Computed values

| compound | symmetry | system | functional | remark | formation energy [eV per atom] |
|---|---|---|---|---|---|
| NbMo2Se2Te4 | P3m1 | - | r2SCAN meta-GGA | doubtful: it includes the strain energy of another functional's geometry | -0.52 |
| Mg₄PdCu₃ | P4/mmm | - | r2SCAN meta-GGA | - | -0.23 |
| Lu3Co2Zn | P4/mmm | - | HSE06 hybrid DFT | doubtful | -0.40 |
| YCoMn | Pmma | - | DFT (PBEsol) | - | 0.01 |
| LaCrO₄ | C2/c | - | DFT (PBEsol) | doubtful: it relaxed to a cell whose proportions differ from the given one's by over 8% | -2.68 |
| Sr2IrPtO6 | P-3m1 | - | r2SCAN meta-GGA | - | -1.64 |
| Cr₂FePtNi₂ | P4mm | - | DFT-LDA | doubtful: it includes the strain energy of another functional's geometry | 0.02 |
| PtPd₂Ga | P4/mmm | - | HSE06 hybrid DFT | doubtful: it includes the strain energy of another functional's geometry | -0.59 |
| Ba₃Bi₂Se₇ | I4/mmm | - | r2SCAN meta-GGA | - | -1.18 |
| MgRh5P | P4/mmm | - | optB86b-vdW | doubtful: it includes the strain energy of another functional's geometry | -0.34 |
| ZrNi₂Si | P6₃/mmc | - | MS-PBEl | doubtful: it includes the strain energy of another functional's geometry | -0.74 |
| Pb₃SnSe₄ | C2/m | - | r2SCAN meta-GGA | - | -0.61 |
| CeNi₃B₂ | P6/mmm | - | PET-OMat-S (machine-learned potential) | - | -0.37 |
| Sr₃CaNi₄O₈ | Pm | - | r2SCAN meta-GGA | - | -2.05 |
| RhPt5Ag4 | P4/mmm | - | r2SCAN meta-GGA | - | 0.01 |
| Pd₂PtCd₂O₈ | C2/m | - | AM05 | doubtful: it includes the strain energy of another functional's geometry | -0.64 |
| MoCo2Pt | I4/mmm | - | MACE-MPA-0 (machine-learned potential) | - | -0.07 |
| BaAl₂TiO₆ | R32 | - | DFT (PBEsol) | - | -2.82 |
| CoNi₁₂Au₃ | P4/mmm | - | r2SCAN+rVV10 | - | 0.09 |
| Mg₂ZrTiPt₄Bi₄ | I4̄ | - | r2SCAN meta-GGA | - | -0.70 |
| Cs2KRbTe6 | Cm | - | HSE06 hybrid DFT | - | -0.83 |
| Pd₂Ni | I4/mmm | ferromagnetic configuration | WC | doubtful: it includes the strain energy of another functional's geometry | 0.02 |
| MgZnPbVO₆ | R3 | - | r2SCAN+rVV10 | doubtful: it includes the strain energy of another functional's geometry | -2.09 |
| Ir2GaB | Cmcm | - | PET-OMat-S (machine-learned potential) | - | -0.27 |
| Cd₃PbTe₄ | Pm3̄m | - | DFT-LDA | doubtful: it includes the strain energy of another functional's geometry | -0.21 |
| Y₂GaAlN₄ | C2/m | - | r2SCAN meta-GGA | - | -1.24 |
| MgSc₂Ge₂ | P4/mbm | - | optPBE-vdW | - | -0.70 |
| TaPt | Pm-3m | - | DFT (PBEsol) | - | -0.29 |
| Sc₂NiPd | P4/mmm | - | DFT-LDA | doubtful: it includes the strain energy of another functional's geometry | -0.69 |
| AgAl₂AsSe₂ | I4̄m2 | - | DFT (PBEsol) | - | -0.50 |
| TiMo₅ | Cmmm | - | HSE06 hybrid DFT | - | -0.11 |
| TiAg₅ | P4/mmm | - | HSE06 hybrid DFT | doubtful: it includes the strain energy of another functional's geometry | 0.03 |